Relaxed structures from a DFT study of In on Hf's site near the interface of amorphous HfO2 on amorphous InGaZn4O7

They can include metastable forms and reference structures, such as a clean host or a free molecule. Learned potentials proposed many of the starting structures, and made any amorphous part.

A periodic cell (Ga11Hf39In12O157Zn44, charge +1), relaxed in r2SCAN:
263
Lattice="11 0 0 0 11 0 0 0 26.5684" pbc="T T T"
O 4.373 8.582 0.164
In 2.359 2.569 0.534
O 2.931 6.445 0.645
O 10.91 7.118 0.603
O 9.679 9.531 0.891
O 6.747 8.989 0.967
Zn 7.312 7.089 1.142
Zn 0.203 10.811 1.087
O 1.45 4.305 1.289
O 6.155 5.494 1.306
Zn 5.832 1.714 1.357
Zn 2.848 8.299 1.482
O 1.824 9.862 1.637
In 7.982 10.551 1.637
O 5.106 10.895 1.592
Zn 4.409 5.983 1.976
Zn 10.115 7.963 2.205
Zn 3.287 10.937 2.256
O 10.54 1.096 2.399
O 2.652 1.786 2.444
O 7.588 1.386 2.544
O 5.351 3.212 2.474
Zn 5.542 9.078 2.602
O 8.866 4.021 2.716
Zn 6.906 4.293 2.688
O 8.414 7.173 2.752
O 4.234 7.741 2.896
Ga 9.155 2.243 2.993
Zn 1.452 5.055 3.051
Zn 0.958 1.822 3.527
O 3.434 5.35 3.586
O 0.151 6.391 3.648
O 7.061 9.877 3.605
In 3.731 3.173 3.745
O 10.258 9.082 3.929
In 9.037 5.672 4.106
O 4.041 10.542 4.066
Zn 5.862 0.279 4.316
O 1.667 3.461 4.347
O 7.055 4.86 4.595
Ga 3.587 6.964 4.64
O 2.202 8.322 4.568
Zn 8.254 8.767 4.626
Zn 10.207 10.945 4.599
O 9.836 1.889 4.719
Ga 0.43 7.867 4.741
O 1.284 0.286 5.036
O 5.05 2.073 5.006
Ga 2.732 10.004 5.174
Zn 6.397 3.347 5.515
O 8.257 7.162 5.676
O 5.049 7.354 5.703
Zn 1.04 4.678 5.82
O 10.04 4.973 5.874
O 8.913 10.347 6.038
Zn 6.524 6.125 6.092
Zn 9.561 3.103 6.214
O 2.41 6.065 6.204
O 6.041 10.849 6.341
Ga 1.173 1.368 6.564
O 0.115 7.901 6.556
Zn 4.683 1.271 6.735
Zn 5.38 8.983 6.691
O 7.745 2.428 6.795
Ga 7.732 0.488 6.898
O 0.523 3.034 6.918
O 5.359 4.509 6.88
O 3.306 9.46 6.883
O 2.848 1.111 7.333
In 9.477 6.571 7.327
Zn 10.252 9.566 7.325
Zn 3.705 5.291 7.475
Zn 2.004 7.675 7.522
O 0.075 0.342 7.652
O 7.637 5.515 7.971
O 6.356 8.348 8.317
In 6.582 3.642 8.429
Ga 2.671 10.477 8.432
O 5.209 2.011 8.486
O 7.721 0.263 8.717
Zn 0.674 3.905 8.704
O 10.711 5.586 8.729
O 9.418 8.407 8.72
O 3.482 6.911 8.817
O 1.437 9.127 8.792
O 2.635 4.162 8.886
Zn 3.324 2.362 9.188
Ga 0.242 0.949 9.392
Zn 4.641 8.369 9.402
Zn 5.769 0.532 9.575
In 6.744 6.468 9.59
O 4.197 10.261 9.575
O 2.051 0.805 9.789
O 10.676 2.618 9.782
In 7.726 9.349 9.77
O 5.356 4.906 10.034
In 10.952 8.96 10.284
Zn 8.286 1.352 10.409
O 7.368 3.115 10.408
In 3.305 5.537 10.44
O 10.124 10.906 10.371
Ga 10.296 5.931 10.458
O 6.053 8.016 10.828
O 8.44 6.138 10.866
O 4.072 2.114 11.049
O 0.544 7.136 11.069
O 6.91 10.992 11.064
Zn 5.583 3.368 11.377
In 3.334 0.006 11.498
O 8.951 8.887 11.484
Zn 8.423 4.28 11.615
Zn 10.762 2.631 11.74
O 10.424 4.561 11.707
O 1.601 9.818 11.911
O 2.299 4.627 12.067
O 3.716 6.926 12.079
Zn 2.061 7.973 12.171
Zn 9.445 10.638 12.241
O 9.081 1.603 12.287
Zn 2.734 2.697 12.363
Zn 8.319 7.4 12.529
Ga 5.183 7.968 12.542
O 4.738 9.77 12.577
O 1.026 1.83 12.925
Zn 6.418 10.805 12.921
Zn 0.569 5.458 13.052
O 5.153 4.042 13.176
O 6.559 7.063 13.407
O 3.692 0.92 13.476
O 8.178 4.118 13.539
Zn 3.483 5.133 13.623
Zn 1.066 10.873 13.669
O 6.526 1.636 13.765
O 1.394 7.122 13.773
Ga 8.264 2.286 13.853
O 9.548 6.665 13.87
O 10.221 9.977 13.884
Zn 6.494 5.121 13.968
O 2.96 3.201 14.332
Zn 10.739 8.121 14.324
O 7.187 9.62 14.281
O 10.926 4.263 14.592
Zn 4.098 10.261 14.567
Hf 4.809 2.267 14.69
O 4.527 8.246 14.719
Hf 1.132 2.693 14.949
O 2.203 9.726 14.858
O 9.305 1.533 15.172
Hf 9.276 5.239 15.312
O 3.119 5.766 15.45
Hf 2.588 7.715 15.414
Hf 8.76 10.355 15.378
Hf 6.543 7.879 15.52
O 0.977 0.849 15.553
O 7.279 5.925 15.599
O 4.767 0.694 16.004
O 5.094 3.764 16.073
O 0.64 7.976 16.143
O 8.493 8.372 16.127
O 8.144 3.756 16.191
O 7.523 0.477 16.543
O 1.845 3.339 16.728
O 10.258 10.023 16.663
Hf 1.337 10.282 16.85
O 5.404 6.6 17.001
O 5.902 9.131 17.007
O 9.828 6.013 17.09
Hf 8.701 2.092 17.226
Hf 3.41 4.647 17.168
O 2.925 8.783 17.166
Hf 6.622 4.768 17.398
Hf 10.127 8.022 17.502
Hf 5.842 0.111 17.669
O 10.221 3.477 17.939
O 1.974 0.73 18.017
Hf 4.509 7.962 18.167
O 10.165 1.016 18.25
O 7.287 2.957 18.383
O 2.987 6.274 18.358
Hf 0.938 2.339 18.463
O 4.941 4.35 18.532
O 0.425 9.349 18.619
O 7.73 5.904 18.766
O 7.53 0.391 19.017
O 8.782 8.689 18.962
O 4.739 9.905 18.962
O 2.44 3.791 19.059
Hf 9.658 5.118 19.147
O 5.092 1.514 19.182
O 0.196 6.803 19.286
Hf 9.352 10.653 19.603
O 5.615 7.43 19.842
Hf 4.198 3.236 20.095
Hf 1.84 5.624 20.07
O 0.191 4.408 20.336
Hf 7.668 7.626 20.269
O 0.683 1.829 20.384
Hf 7.273 2.066 20.375
O 8.766 3.67 20.384
Hf 1.079 8.79 20.393
Hf 4.369 0.004 20.556
O 2.421 10.295 20.609
O 2.675 7.511 20.793
O 9.069 1.225 20.87
O 8.986 6.359 21.013
O 10.871 10.334 21.03
O 3.342 1.686 21.149
O 5.929 3.497 21.073
O 3.344 4.81 21.296
O 8.35 9.569 21.326
O 6.196 0.537 21.414
Hf 10.264 2.853 21.515
Hf 4.67 7.401 21.696
Hf 1.578 0.725 21.869
O 4.753 9.452 21.861
O 10.969 8 22.058
O 6.74 7.956 22.166
O 1.197 5.837 22.366
O 1.268 2.925 22.634
O 7.679 2.501 22.737
O 5.691 5.909 22.659
Hf 6.632 10.013 22.657
Hf 9.982 6.206 22.759
Hf 9.965 9.892 22.872
O 10.78 0.95 23.021
Hf 6.345 4.039 23.019
O 10.08 4.208 22.989
O 1.474 9.706 23.03
Hf 2.507 4.343 23.189
O 4.378 3.419 23.384
O 3.627 7.476 23.417
Hf 1.6 7.649 23.421
O 2.667 0.809 23.652
O 8.94 7.983 23.697
O 8.267 10.75 23.698
O 8.027 5.34 23.773
Hf 7 7.081 24.14
O 5.705 0.506 24.185
O 6.065 8.893 24.534
Hf 7.641 1.484 24.584
Hf 4.167 1.811 24.639
In 0.303 2.341 24.647
O 0.021 6.836 24.585
Zn 9.132 4.169 24.842
O 2.393 5.744 24.762
O 10.703 9.762 24.849
O 2.348 3.049 25.034
O 6.494 3.207 24.958
Hf 1.848 10.436 24.971
O 9.286 2.263 25.267
O 5.535 6.067 25.292
O 2.132 8.46 25.283
Hf 3.869 7.149 25.47
O 10.903 4.269 25.608
Hf 9.845 8.15 25.72
O 3.66 0.039 25.812
O 8.102 7.171 25.953
Hf 5.499 10.15 26.097
O 1.027 0.95 26.203
Zn 5.657 4.335 26.328
Hf 1.043 5.66 26.359
O 7.059 0.567 26.453
O 4.472 2.636 26.54

A periodic cell (Ga11Hf39In12O157Zn44, charge -1), relaxed in r2SCAN:
263
Lattice="11 0 0 0 11 0 0 0 26.5684" pbc="T T T"
O 4.366 8.609 0.141
O 10.956 7.147 0.561
O 2.944 6.479 0.656
In 1.543 2.492 0.779
O 6.767 8.97 0.923
O 9.719 9.512 0.899
Zn 7.341 7.113 1.123
Zn 0.207 10.756 1.083
O 6.182 5.548 1.333
Zn 5.92 1.786 1.405
O 1.353 4.445 1.442
Zn 2.849 8.354 1.461
In 7.989 10.525 1.573
O 5.177 10.972 1.566
O 1.833 9.908 1.719
O 10.896 1.584 2.016
Zn 4.424 6.026 1.953
Zn 3.335 0.039 2.182
Zn 10.178 7.948 2.181
O 7.823 1.444 2.328
O 2.663 1.86 2.451
Zn 5.549 9.143 2.522
O 5.449 3.214 2.606
O 8.927 4.125 2.681
Zn 6.954 4.359 2.692
Ga 9.336 2.359 2.752
O 8.441 7.255 2.79
O 4.261 7.794 2.887
Zn 1.487 5.152 3.188
O 3.468 5.412 3.606
O 7.07 9.956 3.586
Zn 1.016 1.832 3.682
In 3.758 3.209 3.721
O 0.143 6.49 3.654
O 10.272 9.162 3.927
O 4.023 10.577 4.043
In 9.069 5.708 4.118
Zn 5.82 0.251 4.371
O 1.739 3.513 4.433
Zn 8.227 8.681 4.443
O 9.979 1.875 4.51
O 7.115 4.881 4.627
Ga 3.648 7.037 4.598
O 2.216 8.336 4.603
Zn 10.158 10.941 4.71
Ga 0.428 7.944 4.764
O 5.042 2.061 5.039
O 1.292 0.296 5.086
Ga 2.754 10.024 5.171
Zn 6.381 3.361 5.461
O 8.294 7.199 5.674
O 5.067 7.373 5.723
Zn 1.068 4.684 5.902
O 10.067 4.958 5.862
Zn 9.582 3.063 6.087
Zn 6.551 6.141 6.095
O 8.923 10.404 6.113
O 2.396 6.081 6.273
O 6.033 10.845 6.383
Ga 1.202 1.352 6.63
O 0.111 7.933 6.574
O 7.787 2.423 6.733
Zn 5.384 8.988 6.737
Zn 4.692 1.291 6.766
Ga 7.71 0.505 6.94
O 0.481 2.996 6.922
O 5.37 4.502 6.877
O 3.315 9.493 6.893
In 9.487 6.575 7.322
O 2.869 1.135 7.4
Zn 10.223 9.566 7.366
Zn 3.731 5.298 7.475
Zn 2.015 7.665 7.541
O 0.129 0.301 7.709
O 7.647 5.529 7.968
O 6.365 8.348 8.344
In 6.608 3.649 8.406
O 5.252 2.016 8.499
Ga 2.68 10.464 8.466
Zn 0.666 3.888 8.71
O 10.705 5.569 8.724
O 7.72 0.274 8.754
O 3.518 6.904 8.839
O 9.421 8.397 8.753
O 1.477 9.091 8.835
O 2.628 4.151 8.883
Zn 3.339 2.362 9.2
Ga 0.256 0.934 9.443
Zn 4.652 8.366 9.454
Zn 5.763 0.553 9.634
In 6.748 6.468 9.597
O 4.214 10.259 9.594
O 2.06 0.783 9.833
O 10.692 2.607 9.808
In 7.724 9.35 9.803
O 5.368 4.897 10.025
In 10.967 8.956 10.314
Zn 8.292 1.349 10.437
O 7.385 3.115 10.395
In 3.313 5.518 10.444
O 10.121 10.896 10.399
Ga 10.298 5.922 10.456
O 8.447 6.128 10.863
O 6.074 8.006 10.856
O 4.093 2.103 11.033
O 0.556 7.114 11.058
O 6.921 10.99 11.104
Zn 5.59 3.36 11.36
O 8.963 8.878 11.5
In 3.339 10.989 11.529
Zn 8.426 4.271 11.616
O 10.426 4.553 11.708
Zn 10.768 2.628 11.773
O 1.592 9.794 11.907
O 2.298 4.601 12.061
O 3.73 6.91 12.07
Zn 2.077 7.955 12.161
O 9.088 1.598 12.308
Zn 9.432 10.629 12.274
Zn 2.744 2.667 12.379
Zn 8.319 7.393 12.534
Ga 5.181 7.96 12.584
O 4.736 9.755 12.576
O 1.024 1.808 12.95
Zn 6.402 10.79 12.962
Zn 0.566 5.448 13.06
O 5.139 4.021 13.157
O 6.576 7.04 13.403
O 3.712 0.942 13.453
O 8.168 4.1 13.529
Zn 3.469 5.105 13.624
Zn 1.055 10.859 13.688
O 6.537 1.628 13.791
O 9.57 6.652 13.847
O 1.408 7.107 13.757
Ga 8.272 2.273 13.884
Zn 6.476 5.103 13.949
O 10.224 9.957 13.902
Zn 10.758 8.101 14.346
O 7.198 9.604 14.298
O 2.937 3.204 14.365
O 10.924 4.244 14.597
Zn 4.089 10.269 14.594
Hf 4.796 2.249 14.681
O 4.549 8.206 14.687
O 2.198 9.713 14.85
Hf 1.129 2.675 14.978
O 9.334 1.52 15.188
Hf 9.264 5.236 15.294
O 3.101 5.749 15.442
Hf 2.607 7.711 15.396
Hf 8.783 10.297 15.425
Hf 6.539 7.856 15.535
O 0.991 0.835 15.593
O 7.253 5.891 15.584
O 4.765 0.69 16.01
O 5.065 3.767 16.04
O 0.675 7.91 16.14
O 8.493 8.329 16.124
O 8.163 3.733 16.176
O 7.554 0.447 16.567
O 10.288 9.958 16.693
O 1.829 3.303 16.786
Hf 1.344 10.245 16.869
O 9.79 5.993 17.047
O 5.383 6.588 17
O 5.896 9.112 17.023
O 2.958 8.783 17.133
Hf 8.728 2.08 17.222
Hf 3.355 4.657 17.156
Hf 6.594 4.721 17.352
Hf 10.178 7.956 17.518
Hf 5.835 0.085 17.674
O 10.231 3.498 18.029
O 1.935 0.684 18.083
Hf 4.487 7.935 18.187
O 10.135 1.012 18.298
O 7.245 2.881 18.323
O 2.97 6.272 18.351
Hf 0.889 2.292 18.5
O 4.883 4.309 18.49
O 0.53 9.232 18.638
O 7.682 5.812 18.691
O 8.809 8.661 18.938
O 7.447 0.299 19.037
O 4.701 9.906 18.974
O 5.092 1.519 19.198
O 2.293 3.841 19.168
Hf 9.559 5.106 19.154
O 0.152 6.655 19.168
Hf 9.295 10.628 19.589
O 5.614 7.431 19.849
Hf 4.173 3.279 20.086
Hf 1.766 5.665 20.108
Hf 7.189 2.026 20.334
Hf 7.647 7.718 20.307
O 8.646 3.636 20.387
O 0.589 2.018 20.48
Hf 1.122 8.9 20.476
Hf 4.363 0.028 20.568
O 2.402 10.412 20.637
O 10.914 4.67 20.75
O 2.676 7.545 20.712
O 8.95 1.149 20.866
O 8.913 6.388 20.931
O 10.815 10.373 21.012
O 3.336 1.744 21.132
O 5.887 3.473 21.093
O 3.459 4.906 21.261
O 8.296 9.543 21.284
O 6.143 0.567 21.465
Hf 10.006 2.769 21.588
Hf 4.666 7.399 21.706
Hf 1.582 0.854 21.894
O 4.72 9.463 21.868
O 10.936 7.935 22.012
O 6.698 7.986 22.18
O 1.351 5.859 22.36
Hf 10.13 5.92 22.491
O 7.795 2.556 22.687
O 5.684 5.908 22.663
Hf 6.597 10.043 22.713
O 1.597 3.001 22.812
Hf 9.924 9.919 22.874
O 10.792 1.055 22.968
Hf 6.478 4.096 22.985
O 1.445 9.685 22.953
O 10.187 3.997 23.203
Hf 2.763 4.475 23.169
O 3.562 7.409 23.395
Hf 1.517 7.66 23.442
O 8.203 5.522 23.451
O 4.556 3.463 23.606
O 8.269 10.905 23.569
O 2.644 0.795 23.665
O 8.83 8.291 23.791
Hf 7.086 7.11 24.129
O 5.694 0.592 24.26
O 10.928 6.762 24.479
O 6.046 8.924 24.513
Hf 7.696 1.52 24.649
In 0.351 2.472 24.565
O 2.404 5.693 24.816
O 10.737 9.744 24.792
Hf 4.064 1.851 24.853
Zn 9.056 4.173 24.948
Hf 1.838 10.438 24.938
O 7.101 3.602 24.969
O 9.408 2.108 25.271
O 5.576 6.141 25.284
O 2.105 8.443 25.271
O 2.367 2.95 25.445
Hf 3.874 7.164 25.466
Hf 9.843 8.134 25.649
O 10.828 4.234 25.811
O 3.627 0.039 25.864
O 8.18 7.029 25.928
O 0.898 0.821 26.117
Hf 5.523 10.185 26.087
O 7.218 0.417 26.348
Zn 5.861 4.412 26.286
O 5.053 2.626 26.414
Hf 1.05 5.65 26.398

A periodic cell (Ga11Hf39In12O157Zn44, charge +1), relaxed in r2SCAN:
263
Lattice="11 0 0 0 11 0 0 0 26.5684" pbc="T T T"
O 4.336 8.675 0.238
O 0 7.159 0.523
O 2.985 6.48 0.725
O 6.801 8.897 0.841
In 1.27 2.468 0.938
O 9.702 9.436 0.867
Zn 7.396 7.039 1.067
Zn 5.902 1.792 1.345
O 6.227 5.492 1.26
Zn 0.211 10.524 1.431
O 1.239 4.462 1.51
In 7.98 10.473 1.542
O 5.202 10.967 1.514
Zn 2.901 8.28 1.659
O 1.911 9.843 1.854
Zn 4.49 5.919 1.994
Zn 3.373 0.059 2.213
O 10.82 1.417 2.173
Zn 10.175 7.818 2.18
O 7.772 1.4 2.28
O 5.314 3.262 2.409
O 2.584 1.819 2.496
Zn 5.603 9.049 2.479
O 8.894 4.04 2.71
Zn 6.916 4.291 2.674
O 8.434 7.183 2.754
Ga 9.261 2.272 2.868
O 4.353 7.7 2.941
Zn 1.484 5.138 3.261
O 7.087 9.904 3.537
O 3.468 5.36 3.619
O 0.119 6.481 3.643
In 3.74 3.162 3.709
Zn 0.998 1.793 3.789
O 10.285 9.153 3.88
O 4.045 10.546 4.04
In 9.038 5.656 4.125
Zn 5.846 0.194 4.359
O 1.726 3.49 4.466
Zn 8.246 8.672 4.464
O 9.925 1.833 4.602
O 7.059 4.859 4.586
O 2.232 8.297 4.566
Ga 3.65 6.966 4.657
Ga 0.433 7.935 4.748
Zn 10.167 10.895 4.763
O 5.081 2.046 4.972
O 1.282 0.246 5.118
Ga 2.765 9.984 5.159
Zn 6.396 3.345 5.497
O 8.297 7.162 5.65
O 5.064 7.336 5.773
Zn 1.068 4.667 5.939
O 10.063 4.94 5.868
Zn 6.552 6.114 6.105
O 8.896 10.326 6.11
Zn 9.581 3.054 6.162
O 2.413 6.071 6.252
O 6.036 10.833 6.362
O 0.117 7.922 6.555
Ga 1.2 1.337 6.652
Zn 4.701 1.298 6.726
Zn 5.386 8.974 6.741
O 7.78 2.404 6.75
Ga 7.716 0.478 6.934
O 0.489 2.988 6.948
O 5.363 4.47 6.877
O 3.312 9.461 6.884
In 9.487 6.568 7.321
O 2.882 1.114 7.375
Zn 10.244 9.548 7.385
Zn 3.738 5.292 7.488
Zn 2.018 7.667 7.536
O 0.073 0.32 7.7
O 7.638 5.521 7.954
O 6.373 8.346 8.346
In 6.594 3.641 8.422
O 5.244 2 8.48
Ga 2.686 10.455 8.455
O 7.721 0.264 8.747
Zn 0.666 3.888 8.737
O 10.704 5.569 8.731
O 3.5 6.905 8.837
O 9.426 8.374 8.754
O 1.448 9.107 8.806
O 2.627 4.15 8.88
Zn 3.34 2.357 9.186
Ga 0.243 0.935 9.44
Zn 4.652 8.359 9.439
Zn 5.765 0.533 9.605
In 6.749 6.462 9.591
O 4.208 10.25 9.586
O 2.052 0.783 9.806
O 10.682 2.607 9.818
In 7.733 9.343 9.796
O 5.354 4.901 10.015
In 10.969 8.951 10.319
Zn 8.277 1.36 10.424
O 7.376 3.126 10.405
In 3.297 5.519 10.442
O 10.114 10.885 10.387
Ga 10.29 5.929 10.461
O 6.062 7.998 10.849
O 8.437 6.133 10.87
O 4.076 2.111 11.028
O 0.558 7.114 11.073
O 6.915 10.988 11.09
Zn 5.578 3.363 11.354
In 3.333 0.002 11.512
O 8.952 8.872 11.501
Zn 8.419 4.283 11.634
O 10.418 4.569 11.725
Zn 10.767 2.644 11.773
O 1.59 9.808 11.912
O 2.284 4.609 12.068
O 3.715 6.898 12.095
Zn 2.076 7.971 12.174
Zn 9.411 10.639 12.24
O 9.083 1.614 12.291
Zn 2.744 2.686 12.386
Zn 8.296 7.394 12.541
Ga 5.171 7.964 12.552
O 4.708 9.752 12.576
Zn 6.375 10.796 12.934
O 1.018 1.843 12.972
Zn 0.567 5.475 13.06
O 5.14 4.027 13.15
O 3.709 0.96 13.445
O 6.538 7.043 13.416
O 8.179 4.128 13.56
Zn 3.489 5.151 13.591
Zn 1.046 10.891 13.68
O 6.54 1.631 13.772
O 1.38 7.15 13.779
Ga 8.269 2.294 13.856
O 9.541 6.69 13.884
O 10.208 9.999 13.877
Zn 6.477 5.101 13.97
Zn 10.739 8.15 14.324
O 7.16 9.601 14.275
O 2.948 3.232 14.395
O 10.931 4.304 14.636
Zn 4.067 10.284 14.587
Hf 4.801 2.257 14.659
O 4.506 8.242 14.732
O 2.168 9.756 14.881
Hf 1.13 2.721 14.977
O 9.319 1.555 15.177
Hf 9.28 5.288 15.343
O 3.105 5.79 15.408
Hf 2.567 7.749 15.418
Hf 8.737 10.348 15.357
Hf 6.499 7.867 15.515
O 0.979 0.891 15.609
O 7.261 5.919 15.604
O 4.75 0.715 16.011
O 5.107 3.797 16.009
O 8.463 8.375 16.119
O 8.199 3.784 16.227
O 0.631 7.977 16.167
O 7.516 0.496 16.51
O 10.234 10.042 16.628
O 1.815 3.354 16.813
Hf 1.298 10.319 16.873
O 5.361 6.589 17.001
O 5.867 9.124 17.002
Hf 3.384 4.666 17.081
O 9.808 6.057 17.145
Hf 8.727 2.08 17.206
O 2.884 8.813 17.192
Hf 6.584 4.737 17.347
Hf 10.086 8.075 17.465
Hf 5.838 0.085 17.637
O 1.93 0.742 18.094
O 10.227 3.53 18.07
Hf 4.45 7.95 18.172
O 10.153 1.069 18.309
O 7.257 2.897 18.328
O 2.966 6.247 18.288
Hf 0.907 2.355 18.52
O 4.871 4.273 18.469
O 7.645 5.832 18.729
O 0.282 9.456 18.675
O 8.727 8.709 18.926
O 7.508 0.312 18.969
O 4.726 9.906 18.962
O 5.11 1.521 19.206
O 2.304 3.821 19.236
Hf 9.516 5.115 19.156
O 0.323 6.922 19.349
Hf 9.373 10.632 19.548
O 5.627 7.455 19.817
Hf 4.176 3.271 20.075
Hf 1.858 5.699 20.076
Hf 7.177 1.99 20.269
Hf 7.642 7.718 20.279
O 8.593 3.675 20.448
Hf 1.034 8.773 20.389
Hf 4.334 0.011 20.532
O 2.376 10.326 20.509
O 0.608 2.058 20.555
O 2.767 7.621 20.58
O 10.938 4.704 20.685
O 8.948 1.128 20.856
O 8.982 6.433 20.853
O 3.287 1.696 21.122
O 5.908 3.45 21.093
O 3.623 5.075 21.121
O 10.848 10.373 21.084
O 8.319 9.554 21.335
O 6.163 0.517 21.4
Hf 9.965 2.724 21.594
Hf 4.652 7.482 21.621
Hf 1.547 0.689 21.784
O 4.692 9.494 21.901
O 10.898 7.984 22.063
O 6.686 7.974 22.159
O 1.452 5.938 22.293
Hf 10.27 5.914 22.336
O 7.839 2.517 22.741
O 5.583 5.895 22.662
Hf 6.594 10.056 22.704
Hf 6.714 4.165 22.853
O 1.673 9.655 22.916
Hf 9.786 10.03 22.884
O 10.836 1.204 22.973
O 10.31 4.006 23.166
Hf 3.424 4.986 23.172
O 2.391 3.357 23.32
O 8.246 5.635 23.288
O 3.542 7.243 23.35
Hf 1.485 7.684 23.449
O 8.203 0.057 23.616
O 2.458 0.904 23.647
O 4.936 3.58 23.736
O 8.65 8.481 23.933
O 5.642 0.593 24.112
Hf 7.031 7.143 24.114
In 0.677 2.85 24.374
O 10.893 6.767 24.435
O 5.907 8.884 24.508
Hf 7.27 1.585 24.671
Hf 3.868 2.028 24.708
O 10.808 9.655 24.66
O 2.484 5.7 24.92
Hf 1.866 10.407 24.868
O 7.492 3.682 25.014
Zn 9.112 4.782 25.046
O 2.182 8.45 25.246
O 5.563 6.148 25.268
Hf 3.883 7.228 25.55
Hf 9.833 8.144 25.631
O 3.635 0.08 25.71
O 10.818 4.269 25.78
O 8.297 6.747 25.836
O 10.886 1.568 25.937
O 2.466 2.807 25.871
O 5.473 2.428 26.068
Hf 5.469 10.204 26.084
O 7.294 0.333 26.249
Zn 6.021 4.375 26.19
O 0.86 0.509 26.333
Hf 1.112 5.642 26.464
